First-principles data

Al0.67Sc0.33N (wurtzite), B content 8.33% of cation sites, (0001) film, -3% biaxial strain, one Al28Sc16B4N48 SQS, single-domain
functional: DFT-r2SCAN
remark: not checked against measurements
elastic constant C11: 320 GPa
elastic constant C12: 169 GPa
elastic constant C13: 126 GPa
elastic constant C33: 252 GPa
elastic constant C44: 74 GPa

rutile modification of TiO2, C2/m structure, (111) layer retaining 25% of its full misfit strain on IrO2
functional: DFT-PBEsol
remark: not checked against measurements; its symmetry isn't settled
strain energy relative to the stress-free cell: 1.8 meV per formula unit
mean in-plane stress (positive if tensile): -0.5 GPa
strain imposed on the film's plane through the basal lattice constant (positive if tensile): -0.66 %
strain imposed on the film's plane through lattice constant c (positive if tensile): 1.83 %

hexagonal boron nitride, defect pair of B on the N site and an interstitial H atom (B(N)–H(i)), at the measured lattice, charge -1, Cs symmetry, local vibrational mode: the only one, mainly a stretch of B-H
functional: DFT-r2SCAN
harmonic wavenumber: 2518 cm-1
harmonic wavenumber (D in place of the defect's H): 1863 cm-1
harmonic wavenumber (¹⁰B in place of ¹¹B at the defect's B): 2528 cm-1

transition state for the gas-phase addition reaction WO2Cl2 + H2 → WH(O)(OH)Cl2, reaction path with spin multiplicity 1
functional: ωB97X-D3(BJ)
H-H distance (breaking bond): 1.09 Å
H-H Mayer bond order (breaking bond): 0.34
W-H distance (forming bond): 1.86 Å
W-H Mayer bond order (forming bond): 0.57
H-O distance (forming bond): 1.25 Å
H-O Mayer bond order (forming bond): 0.37

the gas-phase dissociative electron attachment e⁻ + Mo(NtBu)(NH2)2 → Mo(NH2)2 + NtBu⁻
functional: B2GP-PLYP-D3(BJ)//ωB97X-D3(BJ)
remark: not checked against measurements; a ground state's spin is unsure
thermochemical threshold energy at 0 K: 4.74 eV

gaseous Zr(CF3)Cl3
functional: PBE0-D3(BJ)
dipole moment: 1.82 D
HOMO energy: -8.95 eV
calculated HOMO-LUMO gap: 5.84 eV
zero-point energy: 43.2 kJ/mol
standard entropy at 298 K: 438 J/(mol K)
harmonic wavenumber of the strongest infrared band: 1086 cm-1

hydroxylated MgO(111), with 13.1 bridging OH per nm², band of the O-H stretch of weakly hydrogen-bonded OH bonded to Hf and three Mg (2 modes per cell) at the reacting site after the step O-H* + HfCl4 → O-HfCl3* + HCl, slab model with a cell area of 0.9 nm²
functional: DFT-PBEsol
remark: not checked against measurements; the product may have lower forms
infrared intensity (per cell, field normal to the surface): 14 km/mol

InGaZnO4 (space group R3m) with 6.25% Zr substitution on the Zn sublattice (7.7×10²⁰ cm⁻³), crystalline, separate Ga and Zn layers, periodic dopants (q = 0), undoped r2SCAN cell, w/o SOC
functional: LAK on r2SCAN geometries
remark: not checked against measurements
Fermi level above the conduction band edge (undoped host with as many electrons in jellium): 1.390 eV

4H-silicon carbide, Ge replacing C (Ge(C)), 4H, hex. C lattice site, uncharged, 1E+20 defects/cc
functional: PBEsol (partly with r2SCAN force constants) + T-matrix and Boltzmann transport
remark: the same calculation in r2SCAN missed its lab check
mean phonon-defect scattering rate from the mass change alone (2 THz): 0.45 ns⁻¹
mean phonon-defect scattering rate from the mass change alone (3 THz): 2.9 ns⁻¹
mean phonon-defect scattering rate from the mass change alone (4 THz): 14 ns⁻¹
mean phonon-defect scattering rate from the mass change alone (6 THz): 220 ns⁻¹
mean phonon-defect scattering rate from the mass change alone (8 THz): 88 ns⁻¹
mean phonon-defect scattering rate from the mass change alone (12 THz): 65 ns⁻¹

amorphous In-Ga-Zn-O (In:Ga:Zn = 1:1:2), O atom (bonded to 1 In, 1 Ga and 2 Zn at 1.92 to 2.12 Å), pristine structure from quench run 2
functional: HSE06 on r2SCAN geometries
remark: such values missed their lab check; a learned potential made the glass
quadrupole coupling C_Q of ¹⁷O: -2.19 MHz

pristine anatase TiO2(101), ordered monolayer of the alcohol C12H26O (R-OH → RO* + H*, R = dodecyl, H* on a surface anion)
functional: BEEF-vdW on rev-vdW-DF2 geometries
remark: not checked against measurements; a small difference, which magnifies errors; at one density or more, protons moved, so the layer isn't quite the equation's product
reaction energy per added molecule (on going from 2.58 to 3.45 per nm², negative if favourable): -1.7 eV
reaction energy per added molecule (on going from 3.45 to 5.17 per nm², negative if favourable): -1.0 eV

SiH3SiHSiH3 adsorbed on Si-terminated CoSi2(111) precovered with 6.3 CH2CHCH2 per nm², 1.12 nm² cell
functional: rev-vdW-DF2
remark: this method missed its lab check on clean surfaces; the surface itself rearranges; an adsorbed state may be short-lived; the search may have missed a lower arrangement of the layer
formation energy (against SiH4(g) and H2(g)): 1.08 eV

the reaction RhF3* → RhF2* + F* on Al/Rh-terminated RhAl(110)
functional: r2SCAN+rVV10//rev-vdW-DF2
remark: the same calculation in rev-vdW-DF2 missed its lab check
activation barrier from the adsorbed reactant: 0.30 eV

a-SiO2 with a surface OH coverage of 4.1 per nm², MoO2Cl2 adsorbed on a full inhibitor layer of (dimethylamino)trimethylsilane (bound by SiMe3(NMe2) + H* → SiC3H9* + C2H7N; 2.8 per nm²), less one molecule per cell,, 1.45 nm² periodic slab model
functional: optB88-vdW//r2SCAN+rVV10
remark: not checked against measurements; one patch of a glass that a learned potential made; the slab has a lower form
molecular adsorption energy (negative if bound): -0.53 eV

Si-rich antiphase boundary on (0 0 1) with displacement vector 1/3[0 0 -1] in C11b WSi2
functional: RPBE
remark: not checked against measurements
antiphase boundary energy (at the chemical potential of elemental Si): 2.276 J/m²

Sn-doped wurtzite ZnO with Sn on 4.17% of cation sites and charge-compensating vacancies on 4.17% of cation sites, fully relaxed, single Zn44Sn2O48 SQS, single domain
functional: r2SCAN+rVV10
remark: not checked against measurements
piezoelectric constant e33: 1.79 C/m²
piezoelectric constant e31: -0.51 C/m²
piezoelectric constant e15: -0.46 C/m²
piezoelectric constant e31,f of a clamped film: -1.58 C/m²